Computed values

Crystal; Space group; Method; Result
AlAuCaMg; C2/m; DFT (r2SCAN); "nearest neighbours (Au–Al) 2.63 Å; nearest neighbours (Mg–Au) 2.79 Å; nearest neighbours (Ca–Au) 2.97 Å"
Ba2N2Sn; Cmce; DFT (r2SCAN); "nearest neighbours (Sn–N) 2.07 Å; nearest neighbours (Ba–N) 2.70 Å"
GaNi12Zr3; P4/mmm; DFT (r2SCAN); "nearest neighbours (Ni–Ga) 2.48 Å; nearest neighbours (Ni–Ni) 2.48 Å; nearest neighbours (Zr–Ni) 2.60 Å"
La3NiPt2Sn3; P-62m; DFT (r2SCAN); "nearest neighbours (Ni–Sn) 2.75 Å; nearest neighbours (Pt–Sn) 3.00 Å; nearest neighbours (La–Pt) 3.10 Å"
Co5Ti4V3; Amm2; DFT (r2SCAN); "nearest neighbours (V–Co) 2.28 Å; nearest neighbours (Ti–Ti) 2.67 Å; nearest neighbours (Ti–Co) 2.68 Å"
CdCs2F6Tl2; C2/m; DFT (r2SCAN); "nearest neighbours (Cd–F) 2.22 Å; nearest neighbours (Tl–F) 2.53 Å; nearest neighbours (Cs–F) 2.92 Å"
BrO2RaSb; Cmcm; DFT (r2SCAN); "nearest neighbours (Sb–O) 2.09 Å; nearest neighbours (Ra–O) 2.82 Å; nearest neighbours (Ra–Br) 3.36 Å"
C6H14Cl3N2NaO8; P-1; r²SCAN+rVV10; nearest neighbours (Na–O) 2.32 Å
NiRhZr2; P21/m; DFT (r2SCAN); "nearest neighbours (Zr–Ni) 2.69 Å; nearest neighbours (Zr–Rh) 2.71 Å"
Al3Pd12Zr; P4/mmm; DFT (r2SCAN); "nearest neighbours (Pd–Al) 2.69 Å; nearest neighbours (Pd–Pd) 2.73 Å; nearest neighbours (Zr–Pd) 2.78 Å"
VFe2Pt9; P4/mmm; DFT (r2SCAN); "nearest neighbours (Fe–Pt) 2.72 Å; nearest neighbours (Pt–Pt) 2.75 Å; nearest neighbours (V–Pt) 2.75 Å"
CoGeTa4; P4/mcc; DFT (r2SCAN); "nearest neighbours (Co–Co) 2.51 Å; nearest neighbours (Ge–Ge) 2.51 Å; nearest neighbours (Ta–Co) 2.56 Å"
AuBiSb; C2; r²SCAN+rVV10; "nearest neighbours (Au–Sb) 2.71 Å; nearest neighbours (Au–Bi) 2.84 Å"
Ca3NbPd12; P4/mmm; DFT (r2SCAN); "nearest neighbours (Nb–Pd) 2.73 Å; nearest neighbours (Pd–Pd) 2.73 Å; nearest neighbours (Ca–Pd) 2.84 Å"
C12H9ClN4O6; P21; r²SCAN+rVV10; "nearest neighbours (C–C) 1.37 Å; nearest neighbours (C–Cl) 1.72 Å"
HfNNbZr2; P4/mmm; DFT (r2SCAN); "nearest neighbours (Hf–N) 2.20 Å; nearest neighbours (Zr–N) 2.26 Å; nearest neighbours (Zr–Nb) 3.15 Å"
F5GaPb; C2/c; DFT (r2SCAN); "nearest neighbours (Ga–F) 1.84 Å; nearest neighbours (Pb–F) 2.40 Å"
Cs2HBO2; Cmc21; DFT (r2SCAN); "nearest neighbours (H–B) 1.29 Å; nearest neighbours (B–O) 1.34 Å; nearest neighbours (Cs–O) 2.98 Å"
Sr2Mg3In4; Cmce; DFT (r2SCAN); "nearest neighbours (Mg–In) 2.95 Å; nearest neighbours (Sr–In) 3.47 Å"
Br2Cs2I2Pb; I4/mmm; r²SCAN+rVV10; "nearest neighbours (Pb–Br) 2.93 Å; nearest neighbours (Pb–I) 3.20 Å; nearest neighbours (Cs–I) 3.79 Å"
CaCu2Al; R-3m; DFT (r2SCAN); "nearest neighbours (Cu–Al) 2.46 Å; nearest neighbours (Ca–Cu) 2.86 Å"
C3Hf4Nb2Sn3; C2/c; DFT (r2SCAN); "nearest neighbours (Nb–C) 2.22 Å; nearest neighbours (Hf–C) 2.26 Å; nearest neighbours (Nb–Sn) 3.02 Å"
Cl5KPb2; P21/c; r²SCAN+rVV10; "nearest neighbours (Pb–Cl) 2.84 Å; nearest neighbours (K–Cl) 3.15 Å"
Dy2Ni3Si5; Ibam; DFT (r2SCAN); "nearest neighbours (Ni–Si) 2.27 Å; nearest neighbours (Dy–Si) 2.85 Å"